rev-vdW-DF2 predicts that the band of the rock of CH2 bonded to two C (the lower in wavenumber of 2 such; one mode per cell) at the reacting site after the step Ru(chd)(CO)3 → Ru(chd)(CO)2* + CO (chd = 1,3-cyclohexadiene) on hydroxylated (101) face of α-cristobalite SiO2 with 4.9 OH nm⁻² present as single silanols (1.6 nm² cell) (remark: not checked against measurements; the product may have lower forms) has an infrared intensity (per cell, field normal to the surface) of 1.2 km/mol.